Relaxed structures from a DFT study of a Ga vacancy near the interface of Al2O3 on In0.5Ga0.5As(110)

They can include metastable forms and reference structures, such as a clean host or a free molecule. Learned potentials proposed many of the starting structures, and made any amorphous part.

A periodic cell (Al120As108Ga59H8In48O180, charge +2, net moment 1 μB), relaxed in HSE06:
523
Lattice="11.849 12.4576 0 -11.849 12.4576 0 0.4713 -0.3127 30.4117" pbc="T T T"
As 1.653 4.138 0.136
As 1.631 8.236 0.185
As -4.495 8.257 0.18
As 7.355 8.258 0.179
As 1.659 16.589 0.153
As 1.629 20.676 0.185
As -10.215 12.437 0.299
As 1.642 12.443 0.312
As -4.029 16.593 0.415
As 7.816 16.592 0.424
Ga 3.098 6.197 0.477
Ga 3.107 18.647 0.492
Ga -2.951 6.451 0.649
Ga -2.771 14.358 0.62
Ga 9.079 14.359 0.632
Ga -2.949 18.91 0.649
Ga -2.903 10.016 0.715
Ga 8.945 10.018 0.717
Ga -9.119 10.291 0.803
Ga 2.738 10.299 0.822
As -4.089 12.274 0.819
As 7.76 12.274 0.829
Ga -9.089 14.558 0.846
Ga 2.774 14.558 0.87
H -3.27 12.292 2.096
H 8.59 12.291 2.1
In 0.229 4.135 2.34
In 0.287 8.217 2.432
In 0.236 16.591 2.354
In 0.287 20.676 2.433
As -1.399 6.203 2.546
In -5.782 8.207 2.465
In 6.068 8.216 2.465
In -11.677 12.356 2.476
In 0.179 12.358 2.487
In -5.741 16.629 2.456
In 6.136 16.622 2.493
As -1.397 18.657 2.549
As -1.344 2.032 2.614
As 4.445 6.175 2.571
As -7.438 10.248 2.592
As -1.385 10.241 2.63
As 4.42 10.264 2.611
In -6.016 12.389 2.642
As -1.348 14.489 2.61
As -7.383 14.574 2.604
As 4.484 14.573 2.622
As 4.452 18.616 2.588
As -1.386 22.694 2.629
In 5.865 12.395 2.69
As 1.695 4.122 4.562
Ga 3.139 6.146 4.648
Ga -2.791 6.184 4.62
As -4.206 8.235 4.582
As 1.756 8.218 4.612
As 7.646 8.242 4.581
Ga -2.842 10.301 4.634
Ga 9.018 10.309 4.644
As -10.122 12.389 4.606
As -4.258 12.381 4.621
As 1.74 12.407 4.62
Ga -2.906 14.47 4.558
Ga 9.027 14.473 4.633
As -4.191 16.577 4.576
As 1.708 16.56 4.578
As 7.688 16.563 4.607
Ga -2.798 18.648 4.614
As 1.755 20.67 4.613
Ga -8.767 10.304 4.676
Ga 3.088 10.303 4.694
As 7.628 12.396 4.657
Ga -8.8 14.506 4.655
Ga 3.099 14.506 4.69
Ga 3.144 18.606 4.665
As -1.522 14.47 6.642
In -5.811 16.524 6.629
As -1.461 2.014 6.709
In 0.124 4.096 6.657
As -1.459 6.178 6.71
As 4.481 6.161 6.727
In -5.765 8.238 6.69
In 0.141 8.238 6.661
In 6.087 8.225 6.689
As -7.366 10.314 6.716
As -1.451 10.331 6.686
As 4.5 10.322 6.721
In -11.714 12.402 6.681
In -5.832 12.433 6.693
In 0.14 12.399 6.686
As -7.435 14.486 6.729
As 4.507 14.485 6.737
In 0.132 16.554 6.665
In 6.112 16.558 6.705
As -1.454 18.621 6.703
As 4.49 18.611 6.735
In 0.139 20.703 6.662
As -1.456 22.777 6.699
In 6.095 12.401 6.772
As -4.186 16.465 8.728
As 1.693 4.103 8.769
Ga -2.8 6.196 8.801
Ga 3.087 6.158 8.769
As 7.691 8.19 8.776
As -4.16 8.294 8.775
As 1.722 8.253 8.753
Ga -8.755 10.324 8.758
Ga 3.109 10.305 8.761
Ga 9.047 10.295 8.774
Ga -2.779 10.377 8.762
As -10.136 12.391 8.774
As 1.751 12.432 8.751
As 7.688 12.389 8.84
As -4.185 12.485 8.757
Ga -8.801 14.485 8.808
As -2.677 14.475 8.828
Ga 3.143 14.487 8.796
Ga 9.05 14.476 8.804
As 1.72 16.514 8.759
As 7.687 16.562 8.802
Ga -2.775 18.569 8.796
Ga 3.09 18.629 8.774
As 1.719 20.696 8.755
As 4.508 6.143 10.795
In -5.772 8.235 10.84
In 6.083 8.225 10.842
In 0.147 8.352 10.845
As -7.32 10.341 10.768
As 4.513 10.324 10.782
As -1.433 10.519 10.834
As 4.486 18.614 10.808
In 0.142 20.607 10.846
As -1.449 22.718 10.836
As -1.448 2.022 10.889
In 0.137 4.113 10.883
As -1.431 6.234 10.881
In 6.075 12.424 10.907
In 11.983 12.376 10.866
In -5.799 12.479 10.874
In 0.241 12.603 10.874
As -7.44 14.485 10.898
As 4.468 14.482 10.908
In 0.217 16.308 10.901
In -5.782 16.488 10.862
In 6.087 16.542 10.879
As -1.418 18.426 10.887
Ga -8.669 10.334 12.832
Ga 3.193 10.307 12.847
Ga 8.947 10.334 12.842
Ga -2.877 10.352 12.85
As 1.765 4.096 12.947
Ga -2.818 6.18 12.949
Ga 3.139 6.154 12.853
As -4.207 8.245 12.935
As 7.644 8.206 12.941
As 1.783 8.258 12.884
As -10.091 12.365 12.93
Ga 3.137 18.633 12.861
As 1.777 20.708 12.886
As -4.255 12.433 12.993
As 1.799 12.399 12.969
As 7.621 12.433 13.006
Ga -8.747 14.459 13.03
Ga 9.014 14.482 12.964
As 1.797 16.513 12.99
As -4.256 16.593 13.007
As 7.643 16.572 12.987
Ga -2.794 18.619 12.966
Ga 3.191 14.46 13.057
Ga -3.115 14.5 13.466
As -7.253 10.377 14.848
In 0.132 8.305 14.926
As -1.56 10.269 14.868
As 4.615 10.401 14.856
In 0.032 12.3 14.895
In 11.864 12.34 14.886
In 0.13 20.793 14.932
As -1.563 22.741 14.859
As -1.378 2.044 14.981
In 0.2 4.099 15.042
As -1.399 6.174 14.997
As 4.391 6.186 14.974
In -5.813 8.212 15.032
In 6.037 8.216 15.039
As -1.398 18.642 15.015
As 4.412 18.614 14.969
As -1.332 14.489 15.085
In 0.212 16.593 15.065
In 6.057 16.553 15.104
As -7.39 14.472 15.157
As 4.515 14.466 15.178
In -5.854 16.567 15.167
In -5.651 12.446 15.323
In 6.277 12.451 15.304
Ga 2.62 6.452 16.7
Ga -8.795 10.322 16.731
Ga 3.063 10.31 16.724
Ga 2.645 18.911 16.691
Ga -2.932 10.246 16.93
Ga 8.938 10.264 16.931
As -10.206 12.371 16.915
As 1.666 12.379 16.911
Ga -2.818 6.03 17.018
Ga -9.044 14.502 17.037
Ga 2.836 14.509 17.03
As -3.924 16.286 16.988
As 7.931 16.304 16.975
Ga -2.837 18.484 17.029
As 1.404 8.504 17.129
As 1.417 20.952 17.13
As -4.273 8.067 17.175
As 7.581 8.078 17.176
As 1.494 4.263 17.321
Ga 9.602 14.227 17.309
As 1.512 16.723 17.332
As -4.051 12.419 17.424
As 7.828 12.438 17.44
Ga -2.212 14.154 17.417
H -7.812 10.445 17.968
H 4.024 10.434 17.977
H -4.761 16.482 18.233
H 7.112 16.466 18.237
O 3.582 6.633 18.339
O -1.529 9.995 18.292
O 3.596 19.089 18.337
O -1.519 22.437 18.297
O -1.043 2.816 18.461
O -1.024 15.289 18.49
O -1.883 5.545 18.86
O -8.459 13.912 18.904
O 3.397 13.917 18.904
O -1.886 17.999 18.872
O 10.479 12.937 19.027
O -1.365 12.96 19.005
Al -0.524 4.43 19.103
Al -0.51 16.91 19.133
Al -0.88 11.345 19.216
Al 10.973 11.335 19.218
O -6.877 16.518 19.152
O 4.982 16.517 19.152
Al -9.755 12.591 19.293
Al 2.104 12.598 19.291
Al 3.786 5.282 19.421
Al 3.798 17.74 19.419
Al 3.851 7.845 19.584
Al -4.818 8.441 19.628
Al 7.028 8.442 19.627
O -6.693 9.023 19.582
O 5.152 9.023 19.582
Al 3.856 20.301 19.585
Al -2.12 9.104 19.729
O -3.81 9.871 19.693
O 8.038 9.869 19.69
O 0.781 11.188 19.723
Al -2.122 21.556 19.732
O 0.785 23.632 19.728
O -3.096 7.659 19.87
O -3.102 20.114 19.876
Al -0.684 1.814 19.966
Al -0.666 14.289 19.989
Al -7.84 15.139 20.005
Al 4.02 15.141 20.006
O -5.591 11.565 20.077
O 6.256 11.563 20.075
O 2.764 4.082 20.238
O -8.66 11.261 20.238
O 3.187 11.268 20.237
O 2.772 16.544 20.239
O 1.101 1.354 20.277
Al -2.858 6.027 20.258
O 2.279 8.364 20.34
Al -7.002 10.608 20.336
Al 4.845 10.609 20.336
O 1.108 13.814 20.284
Al -2.867 18.483 20.266
O 2.282 20.812 20.342
O 0.701 5.702 20.415
O -5.923 14.751 20.424
O 5.931 14.752 20.428
Al -5.624 16.469 20.415
Al 6.236 16.468 20.415
O 0.695 18.149 20.41
O -4.508 5.381 20.541
O 4.508 6.501 20.533
Al 1.867 10.104 20.528
O -4.516 17.835 20.544
O 4.516 18.959 20.533
Al 1.872 22.554 20.533
O -0.918 3.602 20.742
O -0.574 8.544 20.664
O -0.576 20.988 20.669
O -1.786 10.748 20.762
O 10.062 10.732 20.767
Al -3.777 11.19 20.78
Al 8.078 11.19 20.775
Al -5.549 13.129 20.778
Al 6.304 13.127 20.775
O -0.908 16.061 20.766
Al 0.774 7.393 20.902
Al 0.774 19.844 20.902
O -3.814 12.976 21.11
O 8.034 12.973 21.116
O -5.16 7.944 21.397
O 6.682 7.943 21.396
Al 1.645 4.614 21.5
Al 1.652 17.068 21.502
Al 5.921 6.318 21.615
Al 5.929 18.776 21.616
O -1.191 13.632 21.68
O 10.658 13.643 21.687
O -8.314 14.6 21.683
O 3.542 14.602 21.684
Al 1.845 1.783 21.805
Al 1.856 14.24 21.812
O -2.031 5.927 21.874
O -6.422 16.959 21.924
O 5.437 16.96 21.925
O -2.037 18.384 21.881
Al -0.68 9.946 21.977
Al -0.678 22.398 21.979
O 1.177 9.961 22.148
O -6.884 10.179 22.106
O 4.962 10.181 22.107
O -6.631 12.862 22.084
O 5.222 12.862 22.084
Al -1.649 4.193 22.248
Al -2.846 13.855 22.235
Al 9.003 13.858 22.236
O 1.179 22.409 22.151
Al -1.654 16.654 22.261
O -4.106 10.478 22.406
O 7.742 10.477 22.402
O 1.126 3.199 22.526
O 1.134 15.654 22.531
Al -5.409 9.25 22.556
Al 6.438 9.251 22.553
O -3.114 15.586 22.613
O 8.734 15.59 22.612
O 2.606 5.437 22.723
O 0.557 7.078 22.709
O 2.613 17.895 22.721
O 0.559 19.523 22.708
Al -1.229 7.146 23.008
O -10.447 12.957 22.969
O 1.405 12.955 22.97
Al -7.046 14.422 23.007
Al 4.811 14.422 23.008
Al -1.228 19.603 23.009
Al -0.39 12.872 23.06
Al 11.455 12.874 23.061
O 5.18 6.586 23.181
O -1.436 8.875 23.181
Al -7.109 11.596 23.243
Al 4.743 11.598 23.244
O 5.184 19.046 23.18
O -1.432 21.33 23.186
Al 4.303 5.025 23.344
O -0.821 11.236 23.296
O 11.03 11.234 23.296
Al 4.311 17.482 23.345
O -0.727 4.383 23.725
Al 1.949 9.663 23.715
O -2.919 12.885 23.712
O 8.931 12.885 23.714
O -0.724 16.839 23.73
Al 1.95 22.117 23.718
O 2.874 8.18 23.828
O 2.875 20.634 23.83
Al 1.95 6.618 23.919
O -5.417 14.412 23.892
O 6.436 14.413 23.894
Al 1.953 19.071 23.919
Al -3.91 11.383 23.965
Al 7.942 11.381 23.958
O -8.657 10.889 24.135
O 3.19 10.894 24.136
Al -4.27 15.742 24.116
Al 7.583 15.745 24.117
O -7.588 15.869 24.051
O 4.263 15.869 24.05
O -5.73 8.726 24.184
O 6.117 8.726 24.182
O -5.611 11.676 24.191
O 6.242 11.678 24.192
O -7.775 13.184 24.168
O 4.078 13.186 24.167
Al 0.454 2.99 24.303
Al 0.457 15.446 24.305
O -0.682 1.556 24.367
Al 4.508 7.646 24.405
O -0.683 14.015 24.361
Al 4.51 20.103 24.405
Al -9.518 13.022 24.494
Al 2.336 13.017 24.495
O -1.735 6.706 24.625
Al -1.144 10.034 24.599
O -1.732 19.162 24.627
Al -1.142 22.493 24.6
O -4.927 17.199 24.654
O 6.918 17.199 24.658
O 3.576 6.025 24.911
O 0.683 9.684 24.911
O 3.581 18.48 24.911
O 0.684 22.14 24.913
O 2.049 2.236 24.966
O -2.992 10.27 24.957
O 8.858 10.271 24.956
O 2.051 14.69 24.967
Al -2.355 13.73 25.224
Al 9.493 13.731 25.227
Al -0.626 5.332 25.265
Al -5.87 13.11 25.277
Al 5.985 13.112 25.278
O -3.043 15.362 25.35
Al -0.622 17.79 25.268
O 0.892 6.395 25.39
O 8.807 15.365 25.352
O 0.896 18.85 25.392
Al -8.168 15.244 25.584
Al 3.684 15.242 25.584
O 0.229 3.837 25.86
Al -5.309 8.495 25.9
Al 6.539 8.496 25.897
O 0.232 16.293 25.862
Al -8.537 11.026 25.973
Al 3.313 11.025 25.975
O -9.806 12.255 26.044
O 2.044 12.254 26.046
O -4.145 12.908 25.95
O 7.706 12.913 25.955
O -4.337 7.001 26.071
O -7.042 8.167 26.123
O 4.807 8.166 26.123
O -4.336 19.459 26.068
Al -2.589 7.023 26.154
Al -2.588 19.48 26.155
O -6.931 11.469 26.307
O 4.919 11.466 26.306
O -6.848 14.255 26.341
O 5.002 14.253 26.343
Al -5.011 17.758 26.282
Al 6.838 17.757 26.287
O -1.086 10.311 26.375
O -1.087 22.766 26.375
Al 3.768 5.61 26.641
Al 3.77 18.067 26.642
O 2.98 3.986 26.741
O 2.983 16.443 26.74
O -1.666 5.64 26.757
O 2.51 9.707 26.82
Al 0.645 9.943 26.766
Al -2.878 10.09 26.781
Al 8.971 10.09 26.78
O -1.663 18.098 26.759
O 2.511 22.166 26.82
Al 0.644 22.401 26.767
O -4.725 9.809 26.916
O 7.124 9.807 26.915
O -1.772 13.861 26.871
O 10.073 13.861 26.876
O 5.359 5.428 27.066
Al 1.171 6.814 27.136
Al -2.878 15.497 27.15
O 5.36 17.889 27.073
Al 1.172 19.27 27.14
Al 8.968 15.496 27.153
Al 1.31 3.665 27.253
O -2.411 8.363 27.278
Al 1.314 16.122 27.253
O -2.411 20.819 27.279
O 2.886 6.961 27.433
O 2.888 19.418 27.433
Al 3.726 8.563 27.51
O 7.713 16.75 27.484
O -4.134 16.751 27.478
Al 3.726 21.021 27.509
O 0.292 8.272 27.579
O 0.293 20.728 27.581
Al -6.103 10.726 27.683
Al 5.748 10.724 27.683
Al -3.941 12.787 27.713
Al 7.91 12.787 27.717
O 0.934 1.971 27.819
Al -10.099 12.774 27.822
Al 1.752 12.773 27.821
O 0.937 14.429 27.821
O 0.73 5.268 27.945
O 0.733 17.723 27.948
O -2.787 11.459 27.972
O 0.491 11.456 27.959
O 9.062 11.457 27.973
O 0.49 23.912 27.956
Al -6.898 13.657 28.083
Al 4.952 13.654 28.085
Al -0.774 1.848 28.231
Al -0.771 14.306 28.227
O -1.458 3.497 28.307
Al -1.004 5.2 28.339
O -5.575 12.324 28.293
O 6.275 12.322 28.294
O -8.466 13.006 28.252
O 3.384 12.999 28.255
O -3.818 14.434 28.264
O 8.031 14.434 28.271
O -1.457 15.953 28.306
Al -1.002 17.656 28.341
O -7.122 9.576 28.474
O 4.728 9.575 28.473
Al -1.194 8.245 28.608
Al -1.194 20.703 28.61
Al -1.137 11.473 28.768
Al 10.712 11.473 28.77
Al -4.908 15.762 28.844
Al 6.94 15.76 28.852
O -6.424 15.011 29.032
O 5.423 15.008 29.034
O -1.349 6.596 29.341
O -1.347 19.053 29.343
O -1.277 9.805 29.478
O -1.162 13.161 29.49
O 10.687 13.159 29.492
O -1.276 22.262 29.479
H 4.653 5.894 29.749
H 4.662 18.341 29.763
